According to PET-OMat-S (machine-learned potential), rhombohedral Ge3C (R3m) (ε_[11-20] = -0.75%, uniaxial) has an energy difference ΔE with respect to the unstrained lattice of 0.318 meV per atom and an applied uniaxial stress (σ > 0 for tension) of -0.785 GPa. At the HSE06 level, monoclinic Si4Ge3Sn (Cm) (under biaxial strain of -1% in the (001) plane) shows an energy difference ΔE with respect to the unstrained lattice of 2.081 meV per atom and a direction-averaged in-plane stress σ_ip (positive for tension) of -1.450 GPa. According to OFR2, rhombohedral Ca2SSe (R-3m) (under biaxial strain of +0.75% in the (0001) plane) has an energy difference ΔE with respect to the unstrained lattice of 0.993 meV per atom and a direction-averaged in-plane stress σ_ip (positive for tension) of 0.826 GPa. At the BEEF-vdW level, hexagonal VLiTe2 (P63/mmc) (under biaxial strain of +1% in the (0001) plane) shows an energy difference ΔE with respect to the unstrained lattice of 1.390 meV per atom and a direction-averaged in-plane stress σ_ip (positive for tension) of 1.043 GPa. At the LDA level, orthorhombic GaCl (Cmcm) (ε_[001] = +1.6%, uniaxial) (remark: doubtful: it relaxed to a cell whose proportions differ from the given one's by over 8%) shows an energy difference ΔE with respect to the unstrained lattice of 1.381 meV per atom and an applied uniaxial stress (σ > 0 for tension) of 1.115 GPa. At the HSE06 level, hexagonal ZrO (P-62m) (-0.8% uniaxial strain along [1-100]) shows an energy difference ΔE with respect to the unstrained lattice of 0.806 meV per atom and an applied uniaxial stress (σ > 0 for tension) of -2.580 GPa. At the SOGGA11 level, tetragonal SiS2 (I-42d) (-1.6% biaxial strain in the (110) plane) shows an energy difference ΔE with respect to the unstrained lattice of 2.481 meV per atom and a direction-averaged in-plane stress σ_ip (positive for tension) of -0.779 GPa. According to r2SCAN+rVV10, trigonal Sn3Ge8Pb (P3m1) (under biaxial strain of -1.5% in the (11-20) plane) has an energy difference ΔE with respect to the unstrained lattice of 5.153 meV per atom and a direction-averaged in-plane stress σ_ip (positive for tension) of -2.080 GPa. According to GFN1-xTB (tight binding), hexagonal SiSn (P63mc) ((0001) biaxial strain, ε_∥ = +2%, ε_⊥ = 0) has an energy difference ΔE with respect to the unstrained lattice of 9.606 meV per atom and a direction-averaged in-plane stress σ_ip (positive for tension) of 2.708 GPa. At the mBEEF level, rhombohedral CsSbCl6 (R-3) (under biaxial strain of -1.2% in the (0001) plane) shows an energy difference ΔE with respect to the unstrained lattice of 1.127 meV per atom and a direction-averaged in-plane stress σ_ip (positive for tension) of -0.321 GPa. At the Stillinger-Weber (force field) level, hexagonal CdS (ε_[0001] = +2%, uniaxial) shows an energy difference ΔE with respect to the unstrained lattice of 3.392 meV per atom and an applied uniaxial stress (σ > 0 for tension) of 2.190 GPa. According to MACE-MPA-0 (machine-learned potential), Mg3Zn2O5 (C2/m) (+1.5% biaxial strain in the (010) plane, other dimensions held) has an energy difference ΔE with respect to the unstrained lattice of 5.156 meV per atom and a direction-averaged in-plane stress σ_ip (positive for tension) of 5.397 GPa.